We ran r²SCAN on a neutral interstitial C atom (C_i) in Pd3NiSb8 in R-3 (24-atom cell, from the pure elements) and found that its E_form is 3.5 eV. We ran HSE06 on a neutral In monovacancy (VIn) (site 1 of 2) in YIn3Te4 in R-3m (32-atom cell, from the pure elements) (remark: doubtful: it includes the strain energy of another functional's geometry) and found that its E_form is 0.8 eV.